Simulation summary

compound  symmetry  system  method  result  lab value
TaWTi  P3m1, no. 156  -  GGA-PBE  density 13.01 g cm⁻³; mean nearest-neighbor separation 2.706 Å; unit cell dimension a 3.073 Å; c-axis length 6.442 Å; average distance from the Ti site to its 12 nearest neighbors 2.947 Å  -
LiZnP  F-43m  +1% biaxial strain in the (001) plane  GGA-PBE  density 3.574 g cm⁻³; mean nearest-neighbor separation 2.498 Å; distance from zinc to the closest atom in its first coordination shell 2.498 Å; longest Zn–neighbour distance in the first coordination sphere 2.498 Å  -
SrNdV2O5  P4/mmm  -  GGA-PBEsol  density 6.481 g cm⁻³; mean nearest-neighbor separation 2.071 Å; unit cell dimension a 3.829 Å; c-axis length 7.230 Å; average distance from the Sr site to its 12 nearest neighbors 2.752 Å  -
ordered Sn0.75Si0.25O2  C2, no. 5  -  GGA-PBEsol  density 5.520 g cm⁻³; mean nearest-neighbor separation 1.899 Å; unit cell dimension a 5.685 Å; b 5.669 Å; c-axis length 9.563 Å; conventional-cell β 90.78 °  -
GaNbTe4  P2/m, no. 10  -  PBE+D3(BJ)  density 6.910 g cm⁻³; mean nearest-neighbor separation 2.795 Å; unit cell dimension a 6.447 Å; b 3.453 Å; c-axis length 7.288 Å; conventional-cell β 94.41 °  -
Mn3SeO6  R-3, no. 148  -  GGA-PBE  density 4.981 g cm⁻³; mean nearest-neighbor separation 1.997 Å; unit cell dimension a 8.819 Å; c-axis length 10.09 Å; average distance from the Se site to its 6 nearest neighbors 2.052 Å  -
InAl5P6  Cm  -  r2SCAN meta-GGA  density 2.825 g cm⁻³; mean nearest-neighbor separation 2.378 Å; unit cell dimension a 20.38 Å; b 3.922 Å; c-axis length 6.793 Å; conventional-cell β 109.5 °  -
Ru2Ni2Cu3Al7  P4mm, no. 99  -  GGA-PBE  density 6.322 g cm⁻³; mean nearest-neighbor separation 2.553 Å; unit cell dimension a 3.008 Å; c-axis length 20.29 Å; d_avg (Ni site to first-shell neighbours) 2.664 Å  -
In2GaSbAs2  P3m1, no. 156  -  GGA-PBEsol  density 5.555 g cm⁻³; mean nearest-neighbor separation 2.585 Å; unit cell dimension a 4.308 Å; c-axis length 10.62 Å; average distance from the Sb site to its 4 nearest neighbors 2.757 Å  -
ordered K0.75Rb0.25F  Cmmm, no. 65  -  GGA-PBE  density 2.781 g cm⁻³; mean nearest-neighbor separation 2.726 Å; unit cell dimension a 7.784 Å; b 11.00 Å; c-axis length 3.887 Å; average distance from the K site to its 6 nearest neighbors 2.734 Å  -
CaLa2TiO6  R-3  -  r2SCAN meta-GGA  density 5.617 g cm⁻³; mean nearest-neighbor separation 2.081 Å; unit cell dimension a 5.861 Å; c-axis length 13.77 Å; average distance from the Ca site to its 6 nearest neighbors 2.285 Å  -
La2CuTiS6  Fm-3m, no. 225  -  GGA-PBEsol  density 4.900 g cm⁻³; mean nearest-neighbor separation 2.487 Å; unit cell dimension a 9.238 Å; average distance from the S site to its 2 nearest neighbors 2.309 Å  -
FeCoNi6  R-3m, no. 166  -  GGA-PBEsol  density 9.142 g cm⁻³; mean nearest-neighbor separation 2.391 Å; unit cell dimension a 3.914 Å; c-axis length 19.17 Å; average distance from the Fe site to its 8 nearest neighbors 2.397 Å  -
YN  P4/nmm, no. 129  -  GGA-PBEsol  density 5.704 g cm⁻³; mean nearest-neighbor separation 2.278 Å; unit cell dimension a 4.213 Å; c-axis length 3.375 Å; minimum nearest-neighbour distance for Y 2.278 Å  YN (Fm-3m): density 5.89 g/cm³ (X-ray density)
MnIrAl2  P4/mmm, no. 123  -  GGA-PBEsol  density 9.715 g cm⁻³; mean nearest-neighbor separation 2.557 Å; unit cell dimension a 4.196 Å; c-axis length 2.924 Å; average distance from the Ir site to its 8 nearest neighbors 2.557 Å  -
Ta2S5  Pmm2, no. 25  -  GGA-PBE  density 5.418 g cm⁻³; mean nearest-neighbor separation 2.353 Å; unit cell dimension a 4.696 Å; b 8.971 Å; c-axis length 7.598 Å; d_avg (S site to first-shell neighbours) 2.429 Å  -
CsBr  P6_3/mmc, no. 194  -  GGA-PBEsol  density 3.060 g cm⁻³; mean nearest-neighbor separation 3.526 Å; unit cell dimension a 6.108 Å; c-axis length 7.148 Å; minimum nearest-neighbour distance for Cs 3.526 Å  CsBr (phase not stated): density 4.44 g/cm³ (cubic)
PdPtGe2  Pmn2_1, no. 31  -  GGA-PBEsol  density 11.59 g cm⁻³; mean nearest-neighbor separation 2.484 Å; unit cell dimension a 3.656 Å; b 5.726 Å; c-axis length 6.118 Å; average distance from the Pt site to its 10 nearest neighbors 2.725 Å  -
CdGeCS  Pmm2, no. 25  -  GGA-PBEsol  density 5.407 g cm⁻³; mean nearest-neighbor separation 2.118 Å; unit cell dimension a 3.360 Å; b 3.765 Å; c-axis length 5.563 Å; average distance from the Cd site to its 2 nearest neighbors 2.210 Å  -
MgPd2Sn2  P4/nmm, no. 129  -  GGA-PBEsol  density 7.721 g cm⁻³; mean nearest-neighbor separation 2.731 Å; unit cell dimension a 4.035 Å; c-axis length 12.54 Å; average distance from the Mg site to its 16 nearest neighbors 3.444 Å  -
CrTi6C4Al  P-6m2, no. 187  -  GGA-PBE  density 4.580 g cm⁻³; mean nearest-neighbor separation 2.227 Å; unit cell dimension a 3.060 Å; c-axis length 18.52 Å; average distance from the Al site to its 6 nearest neighbors 2.899 Å  -
cubic SrTiO3  -  +1.5% biaxial strain in the (001) plane  GGA-PBE  density 4.874 g cm⁻³; mean nearest-neighbor separation 2.140 Å; distance from strontium to the closest atom in its first coordination shell 2.796 Å; longest Sr–neighbour distance in the first coordination sphere 2.829 Å; ε⊥ (normal to the (001) plane) -0.889 %  unstrained SrTiO3 (Pm-3m): density 5.122 g/cm³ (293 K)
ZrHfPtSe6  R3  -  rev-vdW-DF2  density 7.204 g cm⁻³; mean nearest-neighbor separation 2.602 Å; unit cell dimension a 6.334 Å; c-axis length 18.68 Å; average distance from the Hf site to its 6 nearest neighbors 2.666 Å  -
ScBN2  P-6m2, no. 187  -  rev-vdW-DF2  density 2.450 g cm⁻³; mean nearest-neighbor separation 1.831 Å; unit cell dimension a 3.172 Å; c-axis length 6.516 Å; average distance from the Sc site to its 3 nearest neighbors 1.831 Å  -
Co3Pd  Imm2  spins alternating (100) planes  GGA-PBEsol  density 10.17 g cm⁻³; mean nearest-neighbor separation 2.481 Å  -
CrNbO4  Cmmm, no. 65  spins alternating (010) planes  GGA-PBE  density 5.255 g cm⁻³; mean nearest-neighbor separation 1.994 Å  -
Zn5Ge3O8  Cm, no. 8  -  rVV10  density 4.766 g cm⁻³; mean nearest-neighbor separation 1.950 Å; unit cell dimension a 5.664 Å; b 5.592 Å; c-axis length 14.87 Å; conventional-cell β 95.51 °  -
ordered In0.75Al0.25As  Cm, no. 8  -  GGA-PBEsol  density 5.210 g cm⁻³; mean nearest-neighbor separation 2.543 Å; unit cell dimension a 14.02 Å; b 4.232 Å; c-axis length 7.323 Å; conventional-cell β 100.0 °  -
Ga3NSb2  I-4m2  -  GGA-PBEsol  density 5.946 g cm⁻³; mean nearest-neighbor separation 2.346 Å; unit cell dimension a 3.897 Å; c-axis length 17.16 Å; average distance from the N site to its 4 nearest neighbors 2.126 Å  -
cubic SrHfO3  Pm-3m  -  GGA-PBEsol  density 7.607 g cm⁻³; mean nearest-neighbor separation 2.216 Å; unit cell dimension a 4.093 Å; average distance from the Hf site to its 6 nearest neighbors 2.046 Å  a = 4.08 Å (E2_1 (perovskite type)); SrHfO3 (orthorhombic perovskite, Pnma): density 7.6 g/cm³
zinc-blende GaN  F-43m  -  GGA-PBE  density 5.912 g cm⁻³; mean nearest-neighbor separation 1.969 Å; unit cell dimension a 4.548 Å; average distance from the N site to its 4 nearest neighbors 1.969 Å  density 6.095 g/cm³ (zincblende), a = 4.52 Å (3C, 298 K)
NaCl-type CdTe  -  -  GGA-PBEsol  density 7.386 g cm⁻³; mean nearest-neighbor separation 2.999 Å; unit cell dimension a 5.999 Å; average distance from the Cd site to its 6 nearest neighbors 2.999 Å  CdTe (cubic, F-43m): density 5.86 g/cm³